Calculated properties

| formula | space group | case | method | remark | result |
|---|---|---|---|---|---|
| SnTiTe4 | P-3m1 | - | GGA-PBE | doubtful: it includes the strain energy of another functional's geometry | formation energy per atom -0.35 eV per atom |
| TaNbC | P-3m1 | - | GGA-PBEsol | - | formation energy per atom -0.61 eV per atom |
| Ga3AlSbPAs2 | Pm | +0.75% biaxial strain in the (001) plane | GFN1-xTB (tight binding) | - | V/N 24.4 Å^3/atom |
| In5N2As3 | C2 | -1.5% biaxial strain in the (001) plane | LDA | - | V/N 21.5 Å^3/atom |
| Cu3Au-type Pt3In | - | - | r²SCAN | - | formation energy per atom -0.43 eV per atom |
| Al2SeS | R3m | - | PBE+D3(BJ) | - | conduction-band effective mass 0.46 m_0 |
| HfZrO4 (hafnium zirconate) | P21/c | - | LDA | - | formation energy per atom -3.76 eV per atom |
| ZrSiC2 | P63mc | - | r2SCAN+rVV10 | - | calculated lowest direct bandgap 1.161 eV |
| In2CO | Fd-3m | - | PBEsol+D3(BJ) | doubtful: it includes the strain energy of another functional's geometry | energy per atom referenced to the R-3m atomic arrangement 14.40 meV atom⁻¹ |
| rock-salt TiN | Fm-3m | - | GGA-PBE | - | density of electronic states g(E) within roughly 0.2 eV on either side of the Fermi level 0.406 states/eV per atom; avg. Fermi velocity vF 7.278 10⁵ m/s |
| In2O3 (diindium trioxide) | Pbcn | +2.25% shear strain between [010] and [100] | GGA-PBE | - | mean nearest-neighbor separation 2.170 angstrom; minimum first-shell distance around In 2.159 angstrom; largest In–ligand distance in the first coordination shell 2.346 angstrom |
| In3AlP3As | R3m | - | B3LYP | - | calculated lowest direct bandgap 1.792 eV |
| Sr2ZrRuO6 | P4/mmm | - | GGA-PBEsol | - | density of electronic states g(E) within roughly 0.2 eV on either side of the Fermi level 0.268 states/eV per atom; spin polarization around the Fermi energy -47.02 %; maximum local spin moment 1.376 Bohr magnetons |
| InGa2As2Sb | Imm2 | - | GGA-PBEsol | - | formation energy per atom -0.18 eV per atom |
| MoReSSe3 | P3m1 | - | PBE+D3(BJ) | - | calculated Eg 0.00 eV |
| Hf2SnSiO8 | I-4m2 | - | GGA-PBE | doubtful: it includes the strain energy of another functional's geometry | formation energy per atom -2.72 eV per atom |